DFT results

crystal	symmetry	system	theory	remark	result
AgCu$_2$Sn	Amm2	(100) biaxial strain, ε$_∥$ = +2%, ε$_⊥$ = 0	GGA-PBEsol	-	mean distance to the nearest neighbour 2.697 Å; shortest distance from Ag to its first shell of neighbours 2.718 Å; longest distance from Ag to its first shell of neighbours 3.113 Å
InAlP$_2$	P$\bar{4}$m2	(001) biaxial strain, ε$_∥$ = +1%, ε$_⊥$ = 0	GGA-PBE	-	mean distance to the nearest neighbour 2.459 Å; shortest distance from P to its first shell of neighbours 2.421 Å; longest distance from P to its first shell of neighbours 2.573 Å
Ga3Al5As8	P3m1	+2.4% biaxial strain in the (11-20) plane, other dimensions held	r2SCAN meta-GGA	-	mean distance to the nearest neighbour 2.484 Å; shortest distance from As to its first shell of neighbours 2.482 Å; longest distance from As to its first shell of neighbours 2.518 Å
BaSrZrTiO$_6$	Pmm2	+1.5% axial strain along [001] at fixed cross-section	GGA-PBE	-	mean distance to the nearest neighbour 2.125 Å; shortest distance from Ba to its first shell of neighbours 2.856 Å; longest distance from Ba to its first shell of neighbours 3.078 Å
TaW$_5$N$_6$	P3m1	in the unit cell of TaNb$_5$N$_6$	r2SCAN meta-GGA	-	mean distance to the nearest neighbour 1.978 Å; mean distance from the W site to its 4 nearest neighbours 2.072 Å
WMoGe$_2$Si$_2$	Amm2	(001) biaxial strain, ε$_∥$ = +1%, ε$_⊥$ = 0	GGA-PBE	-	mean distance to the nearest neighbour 2.652 Å; shortest distance from Mo to its first shell of neighbours 2.671 Å; longest distance from Mo to its first shell of neighbours 2.749 Å
NbMoCSi	R3m	(11$\bar{2}$0) biaxial strain, ε$_∥$ = -3.6%, ε$_⊥$ = 0	r2SCAN meta-GGA	-	mean distance to the nearest neighbour 2.206 Å; shortest distance from C to its first shell of neighbours 2.069 Å; longest distance from C to its first shell of neighbours 2.144 Å
2H-SiC	-	+1.5% [1$\bar{1}$00]/[0001] shear strain	GGA-PBEsol	-	mean distance to the nearest neighbour 1.881 Å; shortest distance from Si to its first shell of neighbours 1.880 Å; longest distance from Si to its first shell of neighbours 1.898 Å
Ga$_2$ScInO$_6$	R3	(0001) biaxial strain, ε$_∥$ = -3%, ε$_⊥$ = 0	GGA-PBEsol	-	mean distance to the nearest neighbour 1.933 Å; shortest distance from Ga to its first shell of neighbours 1.903 Å; longest distance from Ga to its first shell of neighbours 2.026 Å
Al6MoO12	R-3	+3.38% shear strain between [11-20] and [1-100]	r2SCAN meta-GGA	-	mean distance to the nearest neighbour 1.863 Å; shortest distance from O to its first shell of neighbours 1.820 Å; longest distance from O to its first shell of neighbours 2.040 Å
HfSnS$_4$	-	2D slab	GGA-PBEsol	-	mean distance to the nearest neighbour 2.540 Å; height between the outermost atoms 2.924 Å; lattice constant a 3.614 Å; lattice constant b 6.342 Å; mean distance from the S site to its 3 nearest neighbours 2.559 Å
InScN2	P3m1	on the lattice of InGaN2	GGA-PBEsol	-	mean distance to the nearest neighbour 2.051 Å; mean distance from the Sc site to its 4 nearest neighbours 2.029 Å
LiFeBiNbO6	Pm	on the lattice of LiScBiNbO6	GGA-PBEsol	-	mean distance to the nearest neighbour 1.948 Å; mean distance from the Fe site to its 6 nearest neighbours 2.081 Å
ScSbSeTe$_2$	-	2D slab, in the unit cell of AsSbSeTe$_2$	GGA-PBE	-	mean distance to the nearest neighbour 2.776 Å; height between the outermost atoms 7.102 Å; mean distance from the Sc site to its 6 nearest neighbours 2.853 Å
PbGaGeH	P3m1	-	GGA-PBEsol	doubtful	mean distance to the nearest neighbour 2.133 Å
HfO	Fm$\bar{3}$m	in the unit cell of HfC	GGA-PBEsol	-	mean distance to the nearest neighbour 2.303 Å; mean distance from the O site to its 6 nearest neighbours 2.303 Å